DFT results

Compound; Symmetry; Case; Theory; Remark; Result
vacancy-ordered double perovskite cesium hexachlorotungstate(IV); Fm-3m, no. 225; -; GGA-PBEsol; -; B0 15 GPa
NbAl5; P6_322, no. 182; ε_[0001] = +0.8%, uniaxial; AM05; doubtful: the average over energy may be far from the value at the Fermi level itself, and can even change the other way; N(E) within ~0.4 eV of EF 0.502 states/eV per atom
ThAu; Cmcm, no. 63; -; MACE-MPA-0 (machine-learned potential); -; "Hill-averaged shear modulus GH 15.22 GPa; E_VRH 43.14 GPa; ν_VRH 0.417; vL (polycrystal) 2.816 km s⁻¹; transverse elastic wave velocity in the polycrystal 1.063 km s⁻¹; Debye temperature from elastic constants 120.5 K"
MgSnBr6; -; sheet; PBE+D3(BJ); -; conduction band minimum below the vacuum level 5.05 eV